Q: What does RPBE give for Bi₂P₂Se₃ (space group R3̄m, #166)?
A: The D(E) averaged from about 0.2 eV below to about 0.2 eV above EF is 0.311 states/eV per atom.

Q: What does r2SCAN give for body-centered cubic columbium?
A: The D(E) averaged from about 0.2 eV below to about 0.2 eV above EF is 1.448 states/eV per atom and the average electron speed at the Fermi level is 5.836 10⁵ m/s.

Task: estimate the rev-vdW-DF2 result for PtTaS₄ (space group P2/m, #10) (constrained to the TaPtSe₄ lattice).
Answer: D(E) averaged from about 0.2 eV below to about 0.2 eV above EF 0.540 states/eV per atom

Task: estimate the rVV10 result for ScGe₂GaTe₅ (space group P3m1, #156) (ε_biax = +2% in the (0001) plane).
Answer: D(E) averaged from about 0.2 eV below to about 0.2 eV above EF 0.418 states/eV per atom and mean in-plane normal stress in the tension-positive convention 1.101 GPa